HfO$_2$, tetragonal, S.G. P42/nmc, C on 1.56% of anion sites, compensating O vacancies on 1.56% of O sites, σ = 0, Hf$_{32}$CO$_{62}$ supercell | r2SCAN+rVV10 (remark: not checked against measurements; the tetragonal cell is distorted, and is tetragonal only on average; the atoms moved further after the cell was relaxed, which leaves some stress) | shortest edge length of the pseudo-cubic unit cell 5.063 Å | intermediate pseudocubic lattice parameter 5.065 Å | longest pseudocubic lattice parameter 5.156 Å
t-phase ZrO$_2$ (P42/nmc) with 6.25% Ho (cation-site basis) and 1.56% compensating O vacancies (O-site basis), no applied stress, one SQS realization with cell contents Zr$_{30}$Ho$_2$O$_{63}$ | r²SCAN (remark: not checked against measurements) | shortest edge length of the pseudo-cubic unit cell 5.109 Å | intermediate pseudocubic lattice parameter 5.114 Å | longest pseudocubic lattice parameter 5.207 Å
Sr-doped m-ZrO$_2$ (space group P21/c), 3.12 cat.% Sr, with 1.56% compensating and 1.56% uncompensated vacancies on the O sites, no applied stress, one SQS realization with cell contents Zr$_{31}$SrO$_{62}$ | r²SCAN (remark: not checked against measurements) | shortest edge length of the pseudo-cubic unit cell 5.157 Å | intermediate pseudocubic lattice parameter 5.238 Å | longest pseudocubic lattice parameter 5.328 Å
Y,Mo co-doped antipolar orthorhombic Pbca HfO$_2$ with 6.25% Y and 3.12% Mo on the cation sites, no applied stress, one SQS realization with cell contents Hf$_{29}$Y$_2$MoO$_{64}$ | GGA-PBEsol (remark: not checked against measurements) | shortest edge length of the pseudo-cubic unit cell 5.005 Å | intermediate pseudocubic lattice parameter 5.060 Å | longest pseudocubic lattice parameter 5.226 Å